Calculated properties

Task: estimate the HSE06 result for Sn2ZrS4Te2 (P-3m1, trigonal) (remark: doubtful: it includes the strain energy of another functional's geometry).
Answer: ΔEf -0.66 eV/atom

Task: estimate the SCAN+rVV10 result for PuSn3 (Pm-3m, cubic) (remark: not the ground state).
Answer: density of states N(E) averaged over approximately EF ± 0.2 eV 1.819 states/eV per atom, avg. Fermi velocity vF 1.718 10⁵ m/s, spin polarization near EF 76.08 % and largest atomic spin magnetic moment 5.427 Bohr magnetons

Q: What does LDA give for a two-dimensional crystal of ScSbSe3 (remark: doubtful)?
A: The VBM depth below vacuum is 6.46 eV.

Task: estimate the r2SCAN result for Sr4CaS5 (I4/mmm, tetragonal).
Answer: computed energy gap 2.88 eV

Q: What does PBEsol give for Zr6RuTeSe (P-6, hexagonal)?
A: The ΔEf is -0.71 eV/atom.

Task: estimate the PBEsol result for Sb2InSe4Cl (C2/m, monoclinic).
Answer: atomic volume 25.5 Å³/atom

Q: What does PET-MAD-S 1.6 (machine-learned potential) give for Rb2CdPb (Cmcm, orthorhombic)?
A: The atomic volume is 43.8 Å³/atom.

Q: What does rev-vdW-DF2 give for CuNCO (P2_1/m, monoclinic) (+0.75% biaxial strain parallel to (001)) (remark: doubtful: it relaxed to a cell whose proportions differ from the given one's by over 8%)?
A: The electron effective mass m* is 1.92 m_0.